SCAN run on CuTe (copper monotelluride) (space group F-43m) finished: mean density of states in a window of roughly ±0.2 eV centred on EF = 0.719 states/eV per atom, Fermi velocity averaged over the Fermi surface = 6.455 10⁵ m/s